Task: estimate the r²SCAN+rVV10 result for amorphous Ge38As31Se31 (remark: a learned potential made the glass; this method failed its lab check; its conductivities tend to be low).
Answer: 100 K thermal conductivity by the Allen-Feldman (AF) method 0.181 W/(m K), 150 K thermal conductivity by the Allen-Feldman (AF) method 0.195 W/(m K), 200 K thermal conductivity by the Allen-Feldman (AF) method 0.201 W/(m K), 250 K thermal conductivity by the Allen-Feldman (AF) method 0.204 W/(m K), 400 K thermal conductivity by the Allen-Feldman (AF) method 0.208 W/(m K) and 500 K thermal conductivity by the Allen-Feldman (AF) method 0.208 W/(m K)

Q: What does r²SCAN+rVV10 give for amorphous Al60Si40 oxynitride with 50% N (remark: a learned potential made the glass; this method failed its lab check; its conductivities tend to be low)?
A: The 600 K thermal conductivity by the Allen-Feldman (AF) method is 1.71 W/(m K).

Q: What does r²SCAN+rVV10 give for amorphous Ge36In5Se59 (remark: a learned potential made the glass; this method failed its lab check; its conductivities tend to be low)?
A: The 100 K thermal conductivity by the Allen-Feldman (AF) method is 0.158 W/(m K), the 150 K thermal conductivity by the Allen-Feldman (AF) method is 0.169 W/(m K), the 200 K thermal conductivity by the Allen-Feldman (AF) method is 0.174 W/(m K), the 250 K thermal conductivity by the Allen-Feldman (AF) method is 0.177 W/(m K), the 400 K thermal conductivity by the Allen-Feldman (AF) method is 0.180 W/(m K) and the 500 K thermal conductivity by the Allen-Feldman (AF) method is 0.181 W/(m K).

Task: estimate the r²SCAN+rVV10 result for amorphous HfLuOxNy (Hf:Lu = 90:10, O:N = 50:50) (remark: a learned potential made the glass; this method failed its lab check; its conductivities tend to be low).
Answer: 100 K thermal conductivity by the Allen-Feldman (AF) method 0.429 W/(m K), 150 K thermal conductivity by the Allen-Feldman (AF) method 0.573 W/(m K), 200 K thermal conductivity by the Allen-Feldman (AF) method 0.685 W/(m K), 250 K thermal conductivity by the Allen-Feldman (AF) method 0.768 W/(m K), 400 K thermal conductivity by the Allen-Feldman (AF) method 0.904 W/(m K) and 500 K thermal conductivity by the Allen-Feldman (AF) method 0.947 W/(m K)

Task: estimate the r²SCAN+rVV10 result for amorphous C–H (91 at.% C and 9 at.% H, ρ = 2.639 g/cm³) (remark: a learned potential made the glass; this method failed its lab check; its conductivities tend to be low).
Answer: 100 K thermal conductivity by the Allen-Feldman (AF) method 0.437 W/(m K), 150 K thermal conductivity by the Allen-Feldman (AF) method 0.819 W/(m K), 200 K thermal conductivity by the Allen-Feldman (AF) method 1.21 W/(m K), 250 K thermal conductivity by the Allen-Feldman (AF) method 1.57 W/(m K), 400 K thermal conductivity by the Allen-Feldman (AF) method 2.35 W/(m K) and 500 K thermal conductivity by the Allen-Feldman (AF) method 2.67 W/(m K)

Task: estimate the r²SCAN+rVV10 result for amorphous In0.5Hf0.24Zn0.14Sn0.12O1.61 (remark: a learned potential made the glass; this method failed its lab check; its conductivities tend to be low).
Answer: 600 K thermal conductivity by the Allen-Feldman (AF) method 0.902 W/(m K)

Task: estimate the r²SCAN+rVV10 result for amorphous In0.61Si0.28Sn0.11O1.695 (remark: a learned potential made the glass; this method failed its lab check; its conductivities tend to be low).
Answer: 100 K thermal conductivity by the Allen-Feldman (AF) method 0.374 W/(m K), 150 K thermal conductivity by the Allen-Feldman (AF) method 0.481 W/(m K), 200 K thermal conductivity by the Allen-Feldman (AF) method 0.551 W/(m K), 250 K thermal conductivity by the Allen-Feldman (AF) method 0.599 W/(m K), 400 K thermal conductivity by the Allen-Feldman (AF) method 0.676 W/(m K) and 500 K thermal conductivity by the Allen-Feldman (AF) method 0.700 W/(m K)

Task: estimate the r²SCAN+rVV10 result for amorphous Zn62In38 oxide (remark: a learned potential made the glass; this method failed its lab check; its conductivities tend to be low).
Answer: 600 K thermal conductivity by the Allen-Feldman (AF) method 0.853 W/(m K)

Q: What does r²SCAN+rVV10 give for amorphous Ta0.61Al0.19Nb0.12Si0.08O2.27 (remark: a learned potential made the glass; this method failed its lab check; its conductivities tend to be low)?
A: The 100 K thermal conductivity by the Allen-Feldman (AF) method is 0.338 W/(m K), the 150 K thermal conductivity by the Allen-Feldman (AF) method is 0.460 W/(m K), the 200 K thermal conductivity by the Allen-Feldman (AF) method is 0.548 W/(m K), the 250 K thermal conductivity by the Allen-Feldman (AF) method is 0.613 W/(m K), the 400 K thermal conductivity by the Allen-Feldman (AF) method is 0.730 W/(m K) and the 500 K thermal conductivity by the Allen-Feldman (AF) method is 0.771 W/(m K).

Q: What does r²SCAN+rVV10 give for amorphous Hf0.6Zr0.28Si0.12O2 (remark: a learned potential made the glass; this method failed its lab check; its conductivities tend to be low)?
A: The 600 K thermal conductivity by the Allen-Feldman (AF) method is 0.993 W/(m K).

Q: What does r²SCAN+rVV10 give for amorphous As22S29Te49 (remark: a learned potential made the glass; this method failed its lab check; its conductivities tend to be low)?
A: The 600 K thermal conductivity by the Allen-Feldman (AF) method is 0.142 W/(m K).

Task: estimate the r²SCAN+rVV10 result for amorphous Si0.91B0.09O1.955 (remark: a learned potential made the glass; the cells have voids; this method failed its lab check; its conductivities tend to be low).
Answer: 600 K thermal conductivity by the Allen-Feldman (AF) method 1.11 W/(m K)

Q: What does r²SCAN+rVV10 give for amorphous La0.38Nb0.34Hf0.28O1.98 (remark: a learned potential made the glass; this method failed its lab check; its conductivities tend to be low)?
A: The 600 K thermal conductivity by the Allen-Feldman (AF) method is 0.853 W/(m K).

Q: What does r²SCAN+rVV10 give for amorphous Zr0.83Ba0.17O1.83 (remark: a learned potential made the glass; this method failed its lab check; its conductivities tend to be low)?
A: The 100 K thermal conductivity by the Allen-Feldman (AF) method is 0.422 W/(m K), the 150 K thermal conductivity by the Allen-Feldman (AF) method is 0.584 W/(m K), the 200 K thermal conductivity by the Allen-Feldman (AF) method is 0.698 W/(m K), the 250 K thermal conductivity by the Allen-Feldman (AF) method is 0.776 W/(m K), the 400 K thermal conductivity by the Allen-Feldman (AF) method is 0.896 W/(m K) and the 500 K thermal conductivity by the Allen-Feldman (AF) method is 0.932 W/(m K).

Task: estimate the r²SCAN+rVV10 result for amorphous Sn0.49Ga0.4In0.11O1.745 (remark: a learned potential made the glass; this method failed its lab check; its conductivities tend to be low).
Answer: 100 K thermal conductivity by the Allen-Feldman (AF) method 0.443 W/(m K), 150 K thermal conductivity by the Allen-Feldman (AF) method 0.598 W/(m K), 200 K thermal conductivity by the Allen-Feldman (AF) method 0.705 W/(m K), 250 K thermal conductivity by the Allen-Feldman (AF) method 0.780 W/(m K), 400 K thermal conductivity by the Allen-Feldman (AF) method 0.898 W/(m K) and 500 K thermal conductivity by the Allen-Feldman (AF) method 0.934 W/(m K)

Q: What does r²SCAN+rVV10 give for Nb<sub>2</sub>O<sub>5</sub>-TiO<sub>2</sub>-Ta<sub>2</sub>O<sub>5</sub> glass (41.6 mol% Nb<sub>2</sub>O<sub>5</sub> and 4.4 mol% Ta<sub>2</sub>O<sub>5</sub>, balance TiO<sub>2</sub>) (remark: a learned potential made the glass; this method failed its lab check; its conductivities tend to be low)?
A: The 100 K thermal conductivity by the Allen-Feldman (AF) method is 0.442 W/(m K), the 150 K thermal conductivity by the Allen-Feldman (AF) method is 0.621 W/(m K), the 200 K thermal conductivity by the Allen-Feldman (AF) method is 0.748 W/(m K), the 250 K thermal conductivity by the Allen-Feldman (AF) method is 0.839 W/(m K), the 400 K thermal conductivity by the Allen-Feldman (AF) method is 0.990 W/(m K) and the 500 K thermal conductivity by the Allen-Feldman (AF) method is 1.04 W/(m K).